Ba2Ga3Si (No. 69), germanium-on-silicon substitution (GeSi), substituted fraction x = 1/4; optB88-vdW; average DOS within approximately ±0.4 eV of the Fermi level 0.488 states/eV per atom
MgTi2O4 (R3m); HSE06 hybrid DFT (remark: doubtful: the cell's symmetry or starting geometry may have kept it from a lower structure); average DOS within approximately ±0.4 eV of the Fermi level 0.279 states/eV per atom
VMo (No. 221), hafnium-on-vanadium substitution (Hf_V), substituted fraction x = 1/16; HSE06 hybrid DFT; average DOS within approximately ±0.4 eV of the Fermi level 0.692 states/eV per atom
PtCuAl6 (No. 123), neutral aluminum-on-platinum antisite defect (AlPt), 32-atom supercell; DFT-LDA; average DOS within approximately ±0.4 eV of the Fermi level 0.314 states/eV per atom
ordered Hf0.5Zr0.25Ti0.25Te2 (No. 12); HSE03; average DOS within approximately ±0.4 eV of the Fermi level 0.242 states/eV per atom
Y2Ir4RhB4 (Fmmm), neutral Rh-on-Ir antisite (site 1 of 2), 33-atom cell; MS-B86bl; average DOS within approximately ±0.4 eV of the Fermi level 0.265 states/eV per atom
AuCuIn2Sn4 (No. 156); r2SCAN meta-GGA; average DOS within approximately ±0.4 eV of the Fermi level 0.450 states/eV per atom
majindeite (Mg2Mo3O8), tungsten-on-molybdenum substitution (WMo), substituted fraction x = 1/6; vdW-DF2 (remark: doubtful: a label or description may not fit the structure that was computed); average DOS within approximately ±0.4 eV of the Fermi level 0.071 states/eV per atom
La3Pd (No. 63), neutral palladium vacancy (VPd), 24-atom supercell; DFT (PBEsol); average DOS within approximately ±0.4 eV of the Fermi level 1.339 states/eV per atom
ordered Sn0.25Ge0.625Si0.125 (No. 8); HSE06 hybrid DFT; average DOS within approximately ±0.4 eV of the Fermi level 0.024 states/eV per atom
CdSe (Fm-3m), Gd substituting for Cd, 1 in 16; BEEF-vdW; average DOS within approximately ±0.4 eV of the Fermi level 0.237 states/eV per atom; spin polarization ratio near the Fermi energy -74.61 %; M_tot per cell 7.006 Bohr magnetons; largest local spin magnetic moment μ_spin 6.707 Bohr magnetons
Hf2GaC (No. 166); DFT-LDA; average DOS within approximately ±0.4 eV of the Fermi level 0.329 states/eV per atom
inverse Heusler Fe2CoGe, manganese-on-iron substitution (MnFe) (next to 4 Co and 4 Fe), substituted fraction x = 1/16; DFT (PBEsol); average DOS within approximately ±0.4 eV of the Fermi level 0.645 states/eV per atom; spin polarization ratio near the Fermi energy 9.77 %; M_tot per cell 39.23 Bohr magnetons; largest local spin magnetic moment μ_spin 2.734 Bohr magnetons
B4NP2As (No. 8); DFT-LDA; average DOS within approximately ±0.4 eV of the Fermi level 0.055 states/eV per atom
Mo5Ru8Co (No. 8), titanium-on-molybdenum substitution (TiMo) (next to 8 Mo and 4 Ru), substituted fraction x = 1/15; r²SCAN+rVV10; average DOS within approximately ±0.4 eV of the Fermi level 0.961 states/eV per atom
LaYAsSb (No. 160); TASK; average DOS within approximately ±0.4 eV of the Fermi level 0.052 states/eV per atom